r2SCAN gives antiperovskite PdCu3N a plasma energy of 1.22 eV, an rms band velocity at the Fermi level of 3.52 ×10⁵ m/s and a λ × ρ0 of 130 ×10⁻¹⁶ Ω m².

r2SCAN predicts that Cs2Rb3IO6 in C2/m has an I quadrupolar coupling constant CQ (absolute value) of 7.15 MHz and a highest NQR transition frequency for I of 1.98 MHz.

r2SCAN predicts that ScAuZnGa in F-43m has an imaginary part of the interband dielectric function at 3 eV of 11 and an imaginary part of the interband dielectric function at 5 eV of 7.5.

r2SCAN+rVV10 gives K5GaI6 in C2/m a cell volume per atom of 42 Å3/atom.

r2SCAN predicts that RhPd5 in P4/mmm has a d ln M/d ln V of 1.08 and a bulk modulus of 189 GPa.

r2SCAN+rVV10 gives BiMoS in C2/m a C46 of -5.0 GPa.

r2SCAN gives IrPd2Zn3 in P4/mmm an enthalpy of formation of -0.5 eV/atom.

r2SCAN gives TaRuGa in P-62m a plasma energy of 1.97 eV, an rms band velocity at the Fermi level of 3.03 ×10⁵ m/s, a λ × ρ0 of 43.9 ×10⁻¹⁶ Ω m², a smallest intraband plasma frequency of 1.71 eV, a largest intraband plasma frequency of 2.09 eV and an electrical resistivity times electron mean free path (ρ·λ) for transport along the best axis of 40.5 ×10⁻¹⁶ Ω m².